a-HfO2 with a surface OH coverage of 6.7 per nm², (cyclopentadienyl)tris(dimethylamido)hafnium adsorbed on a full inhibitor layer of butylphosphonic acid (bound by BuPO3H2 + OH* → PC4H10O3* + H2O; 3.3 per nm²), 1.19 nm² periodic slab, gas held at 10 Pa; transition-state theory on rev-vdW-DF2//r2SCAN+rVV10 (remark: not checked against measurements; one patch of a glass that a learned potential made; with estimated vibrations); base-10 logarithm of the equilibrium fractional coverage of the intact adsorbate at 250 °C, without reactions -8.6
amorphous Al2O3 with 7.2 OH per nm², Mo(CO)6 adsorbed on a full inhibitor layer of 1-octanethiol (bound by OctSH + OH* → C8H17S* + H2O; 4.5 per nm²), less one molecule per cell,, 1.11 nm² cell, gas at 10 Pa; transition-state theory on r2SCAN+rVV10 (remark: not checked against measurements; one patch of a glass that a learned potential made; the slab has a lower form; with estimated vibrations); base-10 logarithm of the equilibrium fractional coverage of the intact adsorbate at 250 °C, without reactions -8.7
dried non-crystalline SiO2 featuring exposed, strained Si sites and free OH groups at an areal density of 1.4 nm⁻², Mo(CO)6 adsorbed, 1.45 nm² periodic slab, gas held at 10 Pa; transition-state theory on HSE06-D3(BJ)//r2SCAN+rVV10 (remark: not checked against measurements; one patch of a glass that a learned potential made; the slab has a lower form); base-10 logarithm of the equilibrium fractional coverage of the intact adsorbate at 250 °C, without reactions -6.6
W(110) (clean surface), dicarbonyl(methylcyclopentadienyl)(nitrosyl)molybdenum adsorbed on a full inhibitor layer of (dimethylamino)trimethylsilane (bound by SiMe3(NMe2) → SiC5H14N* + ½ H2; 2.0 per nm²), less one molecule per cell,, 1.48 nm² periodic slab, gas held at 10 Pa; transition-state theory on r2SCAN+rVV10 (remark: not checked against measurements; with estimated vibrations); base-10 logarithm of the equilibrium fractional coverage of the intact adsorbate at 250 °C, without reactions 0.0
Ru(0001) (clean surface), bis(cyclopentadienyl)ruthenium adsorbed on a full inhibitor layer of trimethoxy(propyl)silane (bound by Si(nPr)(OMe)3 → SiC6H15O3* + ½ H2; 1.9 per nm²), 1.57 nm² periodic slab, gas held at 10 Pa; transition-state theory on r2SCAN+rVV10 (remark: not checked against measurements; with estimated vibrations); base-10 logarithm of the equilibrium fractional coverage of the intact adsorbate at 250 °C, without reactions -6.2
clean TiN(100), tetrakis(dimethylamido)molybdenum adsorbed on a full inhibitor layer of aniline (bound by aniline → C6H6N* + ½ H2; 4.5 per nm²), less one molecule per cell,, 1.78 nm² periodic slab, gas held at 10 Pa; transition-state theory on r2SCAN+rVV10 (remark: not checked against measurements; with estimated vibrations); base-10 logarithm of the equilibrium fractional coverage of the intact adsorbate at 250 °C, without reactions -8.2
a-Ta2O5 with a surface OH coverage of 4.7 per nm², tricarbonyl(trimethylenemethane)ruthenium adsorbed on a full inhibitor layer of acetylacetone (enol) (bound by Hacac + OH* → C5H7O2* + H2O; 3.1 per nm²), 1.27 nm² periodic slab, gas held at 10 Pa; transition-state theory on optB88-vdW//r2SCAN+rVV10 (remark: not checked against measurements; one patch of a glass that a learned potential made; the slab has a lower form; with estimated vibrations); base-10 logarithm of the equilibrium fractional coverage of the intact adsorbate at 250 °C, without reactions -5.9
a-Si3N4 with 4.3 NH2/nm² and 4.3 NH/nm², MoCl5 adsorbed on a full inhibitor layer of benzotriazole (bound by benzotriazole + NH2* → C6H4N3* + NH3; 3.4 per nm²), less one molecule per cell,, 1.16 nm² periodic slab, gas held at 10 Pa; transition-state theory on HSE06-D3(BJ)//r2SCAN+rVV10 (remark: not checked against measurements; one patch of a glass that a learned potential made; the slab has a lower form; with estimated vibrations); base-10 logarithm of the equilibrium fractional coverage of the intact adsorbate at 400 °C, without reactions -4.6
Cu(111) (clean surface), TaCl5 adsorbed on a full inhibitor layer of aniline (bound by aniline → C6H6N* + ½ H2; 5.4 per nm²), 1.48 nm² periodic slab, gas held at 10 Pa; transition-state theory on r2SCAN+rVV10 (remark: not checked against measurements; with estimated vibrations); base-10 logarithm of the equilibrium fractional coverage of the intact adsorbate at 400 °C, without reactions -10.8
hydroxylated monoclinic ZrO2(-111), with 4.5 bridging OH per nm², tetrakis(dimethylamido)hafnium adsorbed on a full inhibitor layer of ethanol (bound by EtOH + OH* → C2H5O* + H2O; 4.5 per nm²), 1.33 nm² cell, gas at 10 Pa; transition-state theory on optB88-vdW//r2SCAN+rVV10 (remark: not checked against measurements; with estimated vibrations); base-10 logarithm of the equilibrium fractional coverage of the intact adsorbate at 250 °C, without reactions -8.0
(0001) surface of wurtzite CoO bearing 5.7 bridging OH groups per square nanometre, representing cobalt native oxide, acetylacetone (enol) adsorbed, 1.40 nm² periodic slab, gas held at 10 Pa; transition-state theory on HSE06-D3(BJ)//r2SCAN+rVV10 (remark: not checked against measurements); base-10 logarithm of the equilibrium fractional coverage of the intact adsorbate at 250 °C, without reactions -7.4
bare Pt(111), MoCl5 adsorbed on a full inhibitor layer of 3-hexyne (bound by hexyne → C6H9* + ½ H2; 3.0 per nm²), 1.67 nm² cell, gas at 10 Pa; transition-state theory on rev-vdW-DF2//r2SCAN+rVV10 (remark: not checked against measurements; each molecule is taken to wait as the bound ion; the adsorbed precursor is ionized, so this holds only at about one per cell; with estimated vibrations); base-10 logarithm of the equilibrium fractional coverage of the intact adsorbate at 400 °C, without reactions -3.5